DFT results

Task: estimate the r²SCAN with independent particles and G0W0's gap result for InGaS3 (Cmc21) (gap: G0W0, wavelength: 589, thickness: 500).
Answer: difference in optical absorption threshold between polarizations 0.24 eV, linear absorption coefficient at a wavelength of 589 nm 0.00 per μm, photovoltaic efficiency limit for an absorber thickness of 500 nm 2.5 %, ε∞ (IPA) 5.86 and constringence 15.1

Task: estimate the r²SCAN with independent particles and G0W0's gap result for orthorhombic SrHgSb2O7 (Imma, #74) (gap: G0W0, wavelength: 589, thickness: 500).
Answer: difference in optical absorption threshold between polarizations 0.59 eV, linear absorption coefficient at a wavelength of 589 nm 0.00 per μm, photovoltaic efficiency limit for an absorber thickness of 500 nm 0.1 %, ε∞ (IPA) 3.75 and constringence 37.1